DFT results

Formula & Space group & Case & Theory & Remark & Result & measured \\
\hline
quartz (SiO$_2$) & #154 & P substituting for O (PO), μ$_{tot}$(q = +1) = 2 μB, μ$_{tot}$(q = 0) = 1 μB & r2SCAN & the spin is unsure; this method missed its lab check & charge-state transition level (+/0) referenced to the VBM 1.44 eV; charge-state transition level (+/0) under the CBM 5.17 eV & - \\
In3AlAs4 & P-43m & interstitial Ti, an ordered alloy & r²SCAN+rVV10 with HSE06 band edges & a lower state may be missing; spin-orbit coupling matters here, and is left out; less sure for a partly filled d or f shell; a charge may not be stable; an unsure finite-size correction & charge-state transition level (4+/3+) referenced to the VBM 0.13 eV; charge-state transition level (4+/3+) under the CBM 0.91 eV & - \\
diamond cubic Si & #227 & complex of an Au substitutional and a C substitutional (AuSi–CSi), μ$_{tot}$(q = 0) = 1 μB, μ$_{tot}$(q = -1) = 2 μB & r2SCAN & the spin is unsure; this method missed its lab check & charge-state transition level (0/−) referenced to the VBM 0.43 eV; charge-state transition level (0/−) under the CBM 0.35 eV & - \\
interstitial Ga atom in a-SiC:H with 42% H & - & average of the lowest-energy sites of the cells & PBEsol on r²SCAN geometries & not checked against measurements; the glass is a bond-switching model & charge-state transition level (+/0) referenced to the VBM 1.18 eV & - \\
monoclinic Ga$_2$O$_3$ & - & Li substituting for Ga (LiGa), Ga sublattice position coordinated by 4 O atoms, mean separation 1.84 Å, total spin magnetization 2 μB (charge state 0), 1 μB (charge state -1) & r2SCAN & this method missed its lab check & charge-state transition level (0/−) referenced to the VBM 0.61 eV; charge-state transition level (0/−) under the CBM 2.41 eV & - \\
h-BN & #194 & Ca substituting for B (CaB) & DD-RSH-CAM & this method missed its lab check & charge-state transition level (+/0) referenced to the VBM 1.92 eV; charge-state transition level (+/0) under the CBM 4.81 eV; charge-state transition level (0/−) referenced to the VBM 3.00 eV; charge-state transition level (0/−) under the CBM 3.73 eV & - \\
orthorhombic Si$_2$ON$_2$ & #36 & Fe interstitial (Fe$_{\mathrm{i}}$) & DD-RSH-CAM & a lower state may be missing; less sure for a partly filled d or f shell; the host's gap may be too wide; this method missed its lab check & charge-state transition level (2+/+) referenced to the VBM 4.30 eV; charge-state transition level (2+/+) under the CBM 3.81 eV; charge-state transition level (+/−) referenced to the VBM 6.11 eV; charge-state transition level (+/−) under the CBM 2.00 eV; charge-state transition level (−/2−) referenced to the VBM 7.30 eV; charge-state transition level (−/2−) under the CBM 0.81 eV & - \\
S-site N in free-standing 1T-HfS$_2$ single layer & - & - & r²SCAN+rVV10+SOC & depends on the cell's size; such values missed their lab check & charge-state transition level (+/0) referenced to the VBM -0.83 eV; charge-state transition level (+/0) under the CBM 2.39 eV; charge-state transition energy E(+1/0) on the absolute vacuum scale -7.47 eV & - \\
tetragonal ordered Ge$_{0.25}$Si$_{0.75}$ & #115 & Mg substituting for Ge (MgGe), atomically ordered alloy & DD-RSH-CAM & a charge may not be stable; a less sure level; this method missed its lab check & charge-state transition level (0/−) referenced to the VBM 0.56 eV; charge-state transition level (0/−) under the CBM 0.33 eV & - \\
wurtzite AlN & - & C substituting for N (CN), net magnetization 0 μB (q = +5), 1 μB (q = +4), metastable geometry for q = +4 & DD-r²SCAN & it has rearranged away from the named sites; an unsure charge correction & charge-state transition level (5+/4+) referenced to the VBM 0.84 eV; charge-state transition level (5+/4+) under the CBM 5.81 eV & - \\
free-standing single layer of 1T-PtS$_2$ with one adsorbed aluminum atom & - & - & dielectric-dependent range-separated hybrid r²SCAN & the same atoms are lower as another defect; such values missed their lab check & charge-state transition level (0/−) referenced to the VBM 2.51 eV; charge-state transition level (0/−) under the CBM 0.65 eV; charge-state transition energy E(0/-1) on the absolute vacuum scale -4.76 eV & - \\
cubic Y$_2$O$_3$ & #206 & Ca substituting for Y (CaY), Wyckoff 8a site, 6-fold coordinated by O, mean neighbour distance 2.28 Å & DD-RSH-CAM & a lower state may be missing; the host's gap may be too wide; this method missed its lab check & charge-state transition level (2+/0) referenced to the VBM 1.47 eV; charge-state transition level (2+/0) under the CBM 5.61 eV; charge-state transition level (0/−) referenced to the VBM 1.90 eV; charge-state transition level (0/−) under the CBM 5.18 eV & - \\
HfZrO4 & Cmmm & interstitial W & HSE06 & a lower state may be missing; spin-orbit coupling matters here, and is left out; less sure for a partly filled d or f shell; an unsure finite-size correction; a charge may not be stable; the host's gap may be too narrow; this method missed its lab check & charge-state transition level (6+/5+) referenced to the VBM 2.33 eV; charge-state transition level (6+/5+) under the CBM 2.99 eV & - \\
4H-SiC & - & C self-interstitial (C$_{\mathrm{i}}$), net magnetization 2 μB (q = 0), 1 μB (q = -1), metastable geometry for q = 0 & HSE06 & - & charge-state transition level (0/−) referenced to the VBM 2.45 eV; charge-state transition level (0/−) under the CBM 0.69 eV & - \\
in-layer Cl interstitial in free-standing BiOCl monolayer & - & - & dielectric-dependent range-separated hybrid r²SCAN & the same atoms are lower as another defect; such values missed their lab check & charge-state transition level (+/0) referenced to the VBM 3.07 eV; charge-state transition level (+/0) under the CBM 1.86 eV; charge-state transition energy E(+1/0) on the absolute vacuum scale -5.74 eV; charge-state transition level (0/−) referenced to the VBM 4.42 eV; charge-state transition level (0/−) under the CBM 0.52 eV; charge-state transition energy E(0/-1) on the absolute vacuum scale -4.39 eV & - \\
zinc-blende ZnTe & - & Cu substituting for Zn (CuZn) & r²SCAN+rVV10 with HSE06 band edges & spin-orbit coupling matters here, and is left out; less sure for a partly filled d or f shell; this method missed its lab check & charge-state transition level (0/−) referenced to the VBM 0.24 eV; charge-state transition level (0/−) under the CBM 2.08 eV & ZnTe (F-43m): defect level above the valence band 148 meV (for Cu, acceptor) \\
substitutional Sb on the W site in freestanding 2H-WS$_2$ monolayer & - & - & HSE06 & such values missed their lab check & charge-state transition level (+/0) referenced to the VBM 0.16 eV; charge-state transition level (+/0) under the CBM 2.21 eV; charge-state transition energy E(+1/0) on the absolute vacuum scale -5.96 eV; charge-state transition level (0/−) referenced to the VBM 1.06 eV; charge-state transition level (0/−) under the CBM 1.30 eV; charge-state transition energy E(0/-1) on the absolute vacuum scale -5.05 eV & - \\
N replacing one Se atom in isolated 1L puckered GeSe & - & - & r²SCAN+rVV10+SOC & such values missed their lab check & charge-state transition level (+/0) referenced to the VBM -0.34 eV; charge-state transition level (+/0) under the CBM 1.90 eV; charge-state transition energy E(+1/0) on the absolute vacuum scale -5.31 eV; charge-state transition level (0/−) referenced to the VBM 0.41 eV; charge-state transition level (0/−) under the CBM 1.16 eV; charge-state transition energy E(0/-1) on the absolute vacuum scale -4.56 eV & - \\
wurtzite CdS & P63mc & N on S's site & HSE06 & not checked against measurements & charge-state transition level (0/−) referenced to the VBM 0.59 eV; charge-state transition level (0/−) under the CBM 1.64 eV & - \\
ZB GaAs & - & As-on-Ga antisite defect (AsGa), ground-state structure at each charge state q & DD-r²SCAN & - & charge-state transition level (2+/+) referenced to the VBM 0.40 eV; pressure coefficient of the (+2/+1) charge transition level with respect to the valence band edge 10 meV/GPa; linear pressure coefficient of E$_{CBM}$ − ε(+2/+1) 104 meV/GPa & - \\
Zr_N in free-standing monolayer β-ZrNCl & - & - & rev-vdW-DF2 & the same atoms are lower as another defect; such values missed their lab check & charge-state transition level (2+/+) referenced to the VBM 0.69 eV; charge-state transition level (2+/+) under the CBM 1.22 eV; charge-state transition energy E(+2/+1) on the absolute vacuum scale -6.19 eV & - \\
monoclinic HfO$_2$ & #14 & Ta interstitial (Ta$_{\mathrm{i}}$), μ$_{tot}$(q = +3) = 0 μB, μ$_{tot}$(q = +2) = 1 μB & HSE06 & the spin is unsure & charge-state transition level (3+/2+) referenced to the VBM 3.38 eV; charge-state transition level (3+/2+) under the CBM 2.34 eV & - \\
2H-MoS$_2$ & - & Al substituting for Mo (AlMo) & HSE06 & not checked against measurements & charge-state transition level (0/−) referenced to the VBM 0.33 eV; charge-state transition level (0/−) under the CBM 1.11 eV & - \\
tetragonal PbTiO3 & P4mm & interstitial Ta & DD-RSH-CAM & a lower state may be missing; spin-orbit coupling matters here, and is left out; a less sure level; less sure for a partly filled d or f shell; an unsure finite-size correction; the guest may have taken a host atom's site; this method missed its lab check & charge-state transition level (5+/4+) referenced to the VBM 2.01 eV; charge-state transition level (5+/4+) under the CBM 1.87 eV & - \\
substitutional Ge on the W site in freestanding 2H-WSe$_2$ monolayer & - & - & rev-vdW-DF2 & such values missed their lab check & charge-state transition level (+/0) referenced to the VBM -0.04 eV; charge-state transition level (+/0) under the CBM 1.64 eV; charge-state transition energy E(+1/0) on the absolute vacuum scale -5.35 eV; charge-state transition level (0/−) referenced to the VBM 0.82 eV; charge-state transition level (0/−) under the CBM 0.78 eV; charge-state transition energy E(0/-1) on the absolute vacuum scale -4.49 eV & - \\
potassium adatom on a single layer of GaS in vacuum, with no substrate & - & - & r²SCAN+rVV10+SOC & a carrier spreads over the cell; such values missed their lab check & charge-state transition level (+/0) referenced to the VBM 2.40 eV; charge-state transition level (+/0) under the CBM 0.40 eV; charge-state transition energy E(+1/0) on the absolute vacuum scale -4.09 eV; charge-state transition level (0/−) referenced to the VBM 2.71 eV; charge-state transition level (0/−) under the CBM 0.09 eV; charge-state transition energy E(0/-1) on the absolute vacuum scale -3.78 eV & - \\
orthorhombic Ta$_3$N$_5$ & - & Y substituting for Ta (YTa), Wyckoff position 4c, coordinated by 6 N at an average distance of 2.08 Å & r²SCAN with HSE06 band edges & less sure for a partly filled d or f shell & charge-state transition level (2+/+) referenced to the VBM 0.84 eV; charge-state transition level (2+/+) under the CBM 1.44 eV & - \\
zinc-blende GaP & F-43m & interstitial F & HSE06 & a lower state may be missing; this method missed its lab check & charge-state transition level (+/−) referenced to the VBM 0.58 eV; charge-state transition level (+/−) under the CBM 1.68 eV & - \\
rutile GeO2 & P42/mnm & S on O's site & r²SCAN with HSE06 band edges & the host's gap may be too narrow & charge-state transition level (2+/+) referenced to the VBM 0.64 eV; charge-state transition level (2+/+) under the CBM 3.12 eV; charge-state transition level (+/0) referenced to the VBM 1.48 eV; charge-state transition level (+/0) under the CBM 2.28 eV & - \\
β-Si$_3$N$_4$ & #176 & complex of C substituting for Si and the H interstitial (C$_{\mathrm{Si}}$–H$_{\mathrm{i}}$), net magnetization 1 μB (q = -2), 0 μB (q = -3), metastable geometry for q = -3 & HSE06 & it has rearranged away from the named sites; one charge is never the lowest (negative U) & charge-state transition level (2−/3−) referenced to the VBM 4.33 eV; charge-state transition level (2−/3−) under the CBM 1.43 eV & - \\
Zr-site S in free-standing 1T-ZrS$_2$ single layer & - & - & HSE06 & the carrier is lower when delocalised; one charge is never the lowest in HSE06 (negative U); an unsure charge correction; such values missed their lab check & charge-state transition level (2+/+) referenced to the VBM 0.79 eV; charge-state transition level (2+/+) under the CBM 1.27 eV; charge-state transition energy E(+2/+1) on the absolute vacuum scale -6.32 eV & - \\
zinc-blende ZnSe & F-43m & Sb on Zn's site & G0W0 from r²SCAN + r²SCAN relaxation energies & the host's gap may be too narrow; not converged with the cell's size; not checked against measurements & charge-state transition level (2+/+) referenced to the VBM 0.52 eV; charge-state transition level (+/0) referenced to the VBM 2.07 eV & - \\